Crystal  Space group  Case  Theory  Remark  Top optical phonon [cm⁻¹]
AgO4I  I-42m  -  r2SCAN+rVV10  without LO-TO splitting  811
HfZr2VN4  C2/m  -  PET-OMat-S (machine-learned potential)  without LO-TO splitting  596
GeSi7C8  R3m  -  PET-OMat-S (machine-learned potential)  without LO-TO splitting  903
GeBi2Se2Te2  Imm2  -  PET-OMAD-S (machine-learned potential)  without LO-TO splitting  175
Zn5S4Se  R3m  -  PET-OMat-S (machine-learned potential)  without LO-TO splitting  325
B2 AlNi  -  +4.5% (111) biaxial strain, out-of-plane dimension fixed  EAM (force field)  without LO-TO splitting  315
Pb2HfTiO6  P21/c  -  DFT (PBEsol)  without LO-TO splitting  807
AlB2N3  R-3c  -  rev-vdW-DF2  without LO-TO splitting  1181
InAlPAs  R3m  -  DFT (PBEsol)  without LO-TO splitting  413
Sn3Pb3Si2  P3m1  -  SevenNet-l3i5 (machine-learned potential)  without LO-TO splitting  293
InB3P4  R3m  -  PET-OMAD-S (machine-learned potential)  without LO-TO splitting  775
Ag2CoAl  P4/mmm  -  EAM (force field)  without LO-TO splitting  288
CuZn4O5  I-4m2  -  SevenNet-0 (machine-learned potential)  without LO-TO splitting  505
YAlO3 (yttrium monoaluminate)  I4/mcm  -  MACE-MPA-0 (machine-learned potential)  without LO-TO splitting  772
YSc2InN4  I-4m2  -  DFT-LDA  without LO-TO splitting  520
ZrSi5C6  P31m  -  GFN1-xTB (tight binding)  without LO-TO splitting  792
Sr2TiSnO6  I4/m  -  DFT (PBE)  without LO-TO splitting  753
Fe4PtNi3  I4/mmm  -  PET-OMat-S (machine-learned potential)  without LO-TO splitting  293
BaCd3Te4  Pm-3m  -  MACE-MPA-0 (machine-learned potential)  without LO-TO splitting  158
SnSiO4  Cmmm  under biaxial strain of +0.5% in the (010) plane  DFT (PBEsol)  without LO-TO splitting  816
InScS3  P63/mmc  -  DFT (PBE)  without LO-TO splitting  394
MoTiN2  R-3m  -  DFT (PBE)  without LO-TO splitting  580
In3BN4  P3m1  -  DFT (PBEsol)  without LO-TO splitting  1153
BiSbTe3  -  isolated sheet  PET-OMAD-S (machine-learned potential)  without LO-TO splitting  171